DFT results

Crystal, System, Functional, Remark, Maximum gap diameter in the layer after loss of its most weakly bound molecule [Å], Fractional coverage based on van der Waals radii, Maximum pinhole diameter [Å], "Mean molecular height above the surface, measured to the topmost atom [Å]"
Si(100)-(2×1):H with one H per dimer atom, "full inhibitor layer of ethanol (bound by EtOH → C2H5O* + H*, opening a bond of the surface), surface cell area 1.18 nm², 3.4 molecules nm⁻²", r²SCAN+rVV10, this layer may not form, 4.4, 0.64, 3.0, 4.4
amorphous SiO2 with 4.1 OH per nm², "full inhibitor layer of butanoic acid (bound by nPrCOOH + OH* → C4H7O2* + H2O), 1.45 nm² cell, 3.4 molecules per nm²", r²SCAN+rVV10, one patch of a glass that a learned potential made; the slab has a lower form, 3.6, 0.82, 2.8, 3.8
bare Mo(110), "full inhibitor layer of benzaldehyde (bound by benzaldehyde → C7H5O* + ½ H2), 1.54 nm² cell, 2.0 molecules per nm²", r²SCAN+rVV10, -, 6.7, 0.80, 2.3, 2.9
"hydroxylated rutile SnO2(110), with 4.7 terminal OH and 4.7 bridging OH per nm²", "full inhibitor layer of butanethiol (bound by BuSH + OH* → C4H9S* + H2O), surface cell area 1.29 nm², 3.1 molecules nm⁻²", r²SCAN+rVV10, this layer may not form, 4.3, 0.90, 1.3, 4.2
"hydroxylated monoclinic ZrO2(-111), with 4.5 bridging OH per nm²", "full inhibitor layer of 3-hexyne (bound by hexyne + H* → C6H11*), 1.33 nm² cell, 3.0 molecules per nm²", r²SCAN+rVV10, sensitive to the site; this layer may not form, 4.0, 0.93, 1.7, 4.1
a-MoO3 surface (4.1 OH nm⁻²) representing the native oxide of molybdenum, "full inhibitor layer of trimethoxy(propyl)silane (bound by Si(nPr)(OMe)3 → SiC5H13O2* + CH3O*), surface cell area 1.46 nm², 1.4 molecules nm⁻²", r²SCAN+rVV10, not fully relaxed; one patch of a glass that a learned potential made; the reference surface relaxed to a lower form, 7.3, 0.75, 2.5, 3.7
amorphous RuO2 film on Ru(0001) bearing 3.8 OH/nm² (model of the native oxide on Ru), "full inhibitor layer of acetic acid (bound by AcOH + OH* → C2H3O2* + H2O), surface cell area 1.57 nm², 3.8 molecules nm⁻²", r²SCAN+rVV10, one patch of a glass that a learned potential made; sensitive to the site, 4.7, 0.63, 4.7, 2.7
amorphous Al2O3 surface bearing 7.2 OH groups per nm², "full inhibitor layer of (dimethylamino)trimethylsilane (bound by SiMe3(NMe2) + H* → SiC3H9* + C2H7N), surface cell area 1.11 nm², 2.7 molecules nm⁻²", r²SCAN+rVV10, one patch of a glass that a learned potential made; the slab has a lower form, 4.5, 0.80, 3.7, 3.8
clean TiN(100) surface, "full inhibitor layer of trichloro(propyl)silane (bound by Si(nPr)Cl3 → SiC3H7Cl2* + Cl*), surface cell area 1.78 nm², 1.7 molecules nm⁻²", r²SCAN+rVV10, its electronic state is in doubt, 5.7, 0.79, 3.3, 5.8
amorphous Si3N4 surface with 4.3 NH2 nm⁻² and 4.3 NH nm⁻², "full inhibitor layer of phenol (bound by phenol → C6H5O* + H*, opening a bond of the surface), surface cell area 1.16 nm², 1.7 molecules nm⁻²", r²SCAN+rVV10, one patch of a glass that a learned potential made; sensitive to the site; the slab has a lower form, 8.1, 0.52, 4.8, 4.6
bare W(110), "full inhibitor layer of p-toluidine (bound by toluidine → C7H8N* + ½ H2), 1.48 nm² cell, 2.0 molecules per nm²", r²SCAN+rVV10, -, 5.7, 0.89, 1.7, 3.0
clean copper (111) surface, "full inhibitor layer of butylphosphonic acid (bound by BuPO3H2 → PC4H10O3* + ½ H2), surface cell area 1.48 nm², 5.4 molecules nm⁻²", r²SCAN+rVV10, -, 1.6, 1, 0.0, 8.6
amorphous Ta2O5 surface bearing 4.7 OH groups per nm², "full inhibitor layer of (dimethylamino)trimethylsilane (bound by SiMe3(NMe2) + H* → SiC3H9* + C2H7N), surface cell area 1.27 nm², 3.9 molecules nm⁻²", r²SCAN+rVV10, one patch of a glass that a learned potential made; the slab has a lower form, 2.6, 0.99, 0.5, 3.3
"amorphous Si2N2O slab bearing NH2 (1.7 nm⁻²), OH (3.4 nm⁻²) and NH (3.4 nm⁻²)", "full inhibitor layer of butanethiol (bound by BuSH + NH2* → C4H9S* + NH3), surface cell area 1.18 nm², 1.7 molecules nm⁻²", r²SCAN+rVV10, another form might fill its gaps; one patch of a glass that a learned potential made; the slab has a lower form; this layer may not form, 7.0, 0.57, 5.3, 3.6
bare (001) face of TiSi2 in the C54 structure (Strukturbericht notation), "full inhibitor layer of acetylacetone (enol) (bound by Hacac → C5H7O2* + H*), surface cell area 1.57 nm², 2.6 molecules nm⁻²", r²SCAN+rVV10, the slab has a lower form, 4.6, 0.85, 1.7, 5.0
clean ruthenium (0001) surface, "full inhibitor layer of butylamine (bound by BuNH2 → C4H10N* + ½ H2), surface cell area 1.57 nm², 2.5 molecules nm⁻²", r²SCAN+rVV10, -, 4.7, 0.80, 2.3, 4.2